{"formula": "ScAlO3 (scandium aluminum oxide)", "sg": "R32, No. 155", "case": "-1% uniaxial strain parallel to [0001]", "xc": "GGA-PBEsol", "energy relative to the unstrained cell [meV/atom]": 0.888, "uniaxial stress, positive in tension [GPa]": -2.557}
{"formula": "In2PAs", "sg": "P-4m2, No. 115", "case": "strained +4.5% in shear between [110] and [001]", "xc": "MACE-MPA-0 (machine-learned potential)", "energy relative to the unstrained cell [meV/atom]": 6.076, "shear stress [GPa]": 1.542}
{"formula": "4H-SiC", "sg": "P63mc", "case": "-1.2% biaxial strain in the (0001) plane", "xc": "non-SCC DFTB (tight binding)", "energy relative to the unstrained cell [meV/atom]": 5.446, "mean in-plane stress, positive in tension [GPa]": -7.176}
{"formula": "pre-perovskite TiPbO3", "case": "+0.75% isotropic strain within the (001) plane", "xc": "PET-MAD-S 1.6 (machine-learned potential)", "energy relative to the unstrained cell [meV/atom]": 0.470, "mean in-plane stress, positive in tension [GPa]": 0.678}
{"formula": "monoclinic NbLaO4", "case": "+1% isotropic strain within the (010) plane", "xc": "GGA-PBEsol", "energy relative to the unstrained cell [meV/atom]": 2.141, "mean in-plane stress, positive in tension [GPa]": 2.592}
{"formula": "HfTiNi2Si4 (hafnium titanium nickel silicide)", "sg": "Pm, No. 6", "case": "-2% uniaxial strain parallel to [100]", "xc": "MACE-MPA-0 (machine-learned potential)", "energy relative to the unstrained cell [meV/atom]": 2.686, "uniaxial stress, positive in tension [GPa]": -2.966}
{"formula": "Al6Cd4O12S", "sg": "I-43m, No. 217", "case": "-1% uniaxial strain parallel to [111]", "xc": "GGA-PBE", "energy relative to the unstrained cell [meV/atom]": 0.533, "uniaxial stress, positive in tension [GPa]": -1.016}
{"formula": "Zr-Nb compound ZrNb5", "sg": "P2/m, No. 10", "case": "+1.5% strain along the [010] axis, no transverse cell relaxation", "xc": "MACE-MPA-0 (machine-learned potential)", "energy relative to the unstrained cell [meV/atom]": 2.113, "uniaxial stress, positive in tension [GPa]": 2.332}
{"formula": "TiO2 (titanium oxide)", "sg": "Pnma, No. 62", "case": "-1% isotropic strain within the (010) plane", "xc": "Buckingham (force field)", "remark": "doubtful: it relaxed to a cell whose proportions differ from the given one's by over 8%", "energy relative to the unstrained cell [meV/atom]": 0.719, "mean in-plane stress, positive in tension [GPa]": -0.780}
{"formula": "GaAl2AsSb2", "sg": "P3m1", "case": "-2% biaxial strain in the (11-20) plane", "xc": "PET-MAD-S 1.6 (machine-learned potential)", "energy relative to the unstrained cell [meV/atom]": 8.133, "mean in-plane stress, positive in tension [GPa]": -2.446}
{"formula": "HfO2 (hafnium oxide)", "sg": "Pca21, No. 29", "case": "+1% strain along the [100] axis, no transverse cell relaxation", "xc": "MACE-MPA-0 (machine-learned potential)", "energy relative to the unstrained cell [meV/atom]": 1.209, "uniaxial stress, positive in tension [GPa]": 3.351}
{"formula": "SrCaPbTiO6", "sg": "I-4", "case": "-2.25% biaxial strain in the (001) plane, other dimensions held", "xc": "r²SCAN", "energy relative to the unstrained cell [meV/atom]": 14.46, "mean in-plane stress, positive in tension [GPa]": -8.465}